Computed values

- beta-moly disilicide (0001) [P6222, no. 180], 6.6 Å film: LDA surface energy per unit area 2.39 J m⁻²
- Pb2CGe [P63mc], (10-10) surface, 10.7 Å film: PBE surface energy per unit area 0.26 J m⁻²